DFT results

- rocksalt AgBr: GFN1-xTB (tight binding) conduction-band effective mass 0.60 m_0 [measured: electron mass 0.29 m_e (weighted average over directions)]
- Al₂CuAg [P6̄m2], (0001) in-plane biaxial strain of -0.5%: EAM (force field) (remark: doubtful: it relaxed to a cell whose proportions differ from the given one's by over 8%) average volume per atom 15.5 Å³/atom
- GaInB₂N₄ [Amm2]: DFT-LDA average volume per atom 9.1 Å³/atom
- CuPt-ordered Ga₂PAs, (0001) in-plane biaxial strain of -1%: GFN1-xTB (tight binding) lowest zone-center optical phonon frequency (negative if imaginary) 58.49 1/cm
- PbTiO3 [P4mm], +2.4% biaxial strain in the (001) plane: vdW-DF-C09 (remark: without LO-TO splitting) ω_max(Γ) 556 1/cm [measured: unstrained PbTiO3 (tetragonal, P4mm): highest zone-centre phonon 794 cm⁻¹ (single crystal, A1(LO3) mode, Raman)]
- NbTi₂HfSi₄ [Pmmm], (001) in-plane biaxial strain of -1.2%: MACE-MPA-0 (machine-learned potential) average volume per atom 15.5 Å³/atom
- W₄S₅Se₃ [P3m1], (0001) in-plane biaxial strain of -1.5%: GFN1-xTB (tight binding) conduction-band effective mass 0.85 m_0
- AlScO₃ [R3c], (0001) in-plane biaxial strain of +2%: DFT (PBE) (remark: doubtful) conduction-band effective mass 3.51 m_0
- 1T-TaSe₂ [P3̄m1]: r2SCAN+rVV10 electronic density of states near the Fermi level (within about 0.2 eV) 0.534 states/eV per atom
- Ga₂AlP₂As [Imm2]: PET-MAD-S 1.6 (machine-learned potential) lowest zone-center optical phonon frequency (negative if imaginary) 89.22 1/cm
- Ag: revTPSS calculated band gap 0.00 eV [measured: band gap 0 eV (a metal, no gap)]
- CoCu [Fd-3m]: PET-OMat-S (machine-learned potential) G_VRH 70.74 GPa, aggregate Young's modulus Y (VRH) 186.3 GPa, highest Gamma-point phonon wavenumber of the calculated cell 278.9 1/cm, relative energy vs. R3̄m ordering -3.256 meV atom⁻¹, Poisson's ratio (Hill) 0.316, longitudinal sound velocity v_l (polycrystalline) 5.410 km s⁻¹